crystal; space group; case; functional; result; measured
orthorhombic Na2RbPO4; #33; -; r2SCAN; compression modulus 49 GPa; -
rhombohedral ordered MgSe0.75S0.25; #160; -; r2SCAN+rVV10; magnetization M 0.00 Bohr magnetons per atom; -
triclinic AlZnCd2Si2As5Se; #1; -; HSEsol; static ε_r 11.4; -
NaSrLaZn3O6; P212121; -; r2SCAN; "density 5.64 g/cm3; E_compound − E_competing phases 27 meV/atom; cohesive energy of the solid 4.61 eV atom⁻¹"; -
orthorhombic Al2CaSiS6; #64; -; r2SCAN; "modulus of rigidity (G) 21 GPa; Young's modulus 52 GPa"; -
CsSc4SbS4; P-6m2; -; r2SCAN; compression modulus 69 GPa; -
Li2VHO2; P-3m1; -; r2SCAN; volume per atom 8.6 Å³ per atom; -
ZnSbAsO4; Pbam; -; r2SCAN+rVV10; "modulus of rigidity (G) 29 GPa; Young's modulus 75 GPa"; -
YIr2O6; P-31m; -; r2SCAN; "modulus of rigidity (G) 56 GPa; Young's modulus 152 GPa"; -
cubic BiNb3; #223; -; r2SCAN+rVV10; volume per atom 19.1 Å³ per atom; -
hexagonal BeTi2B3; #191; -; r2SCAN; ΔE_f -0.86 eV atom⁻¹; -
monoclinic ZrSe3 (zirconium triselenide); #11; -; r2SCAN+rVV10; compression modulus 38 GPa; -
trigonal Bi2Mg2Ca; #164; -; r2SCAN+rVV10; "density 5.66 g/cm3; E_compound − E_competing phases -93 meV/atom; cohesive energy of the solid 2.89 eV atom⁻¹"; density = 5.8 g/cm³ (Al2CaSi2 type, direct density measurement)
Ga6TeSe4S4; Pmmn; -; an independent-particle absorption spectrum (r2SCAN, shifted to HSE06's gap); "calculated optical absorption edge minus bandgap 0.44 eV; double refraction for 589 nm light 0.234; 589 nm refractive index 2.61"; -
monoclinic In2NiBa6; #14; wavelength: 633, thickness: 10; r2SCAN, from the optical spectrum; plasma frequency of the Drude term 1.03 eV; -
monoclinic PdNiS3; #11; -; r2SCAN+rVV10; "modulus of rigidity (G) 16 GPa; Young's modulus 41 GPa"; -
monoclinic MgLiNaSiS4; #7; -; r2SCAN+rVV10; volume per atom 21.4 Å³ per atom; -
orthorhombic BeGeN2; #33; -; TASK; calculated TASK lowest direct band gap minus fundamental band gap 0.00 eV; -
orthorhombic ordered EuTa2W0.5Mo0.5S6; #38; -; r2SCAN; volume per atom 21.0 Å³ per atom; -
B3 magnesium sulfide; -; temperature: 300; r2SCAN; "lattice thermal conductivity along the most conductive direction at 300 K (BTE, r2SCAN) 43.33 W/m-K; κ_L (avg., isotopically pure, 300 K, r2SCAN-BTE) 46.00 W/m-K; four-phonon contribution to the total scattering rate of heat-carrying phonons at 300 K (BTE, r2SCAN) 11.7 %; phonon mean free path at 50% cumulative lattice thermal conductivity at 300 K (BTE, r2SCAN) 65.5 nm; κ_L along a at 300 K (BTE, r2SCAN) 43.33 W/m-K; κ_lat,b (300 K, BTE, r2SCAN) 43.33 W/m-K"; -
monoclinic GeN2S2O8F6; #14; -; rev-vdW-DF2; volume per atom 13.9 Å³ per atom; -
cubic AlIrSc2; #225; spin-orbit: if heavy; Ziman's formula (on r2SCAN's electron-phonon coupling, with PBEsol's spin-orbit correction); temperature coefficient of the phonon-limited resistivity at 300 K (r2SCAN, with any spin-orbit correction) 0.362 % per K; -
chalcopyrite CdSiSb2; -; -; r2SCAN+rVV10; "density 5.33 g/cm3; E_compound − E_competing phases 79 meV/atom; cohesive energy of the solid 2.90 eV atom⁻¹"; -
monoclinic SrGe5P6Se18; #7; -; r2SCAN+rVV10; magnetization M 0.00 Bohr magnetons per atom; -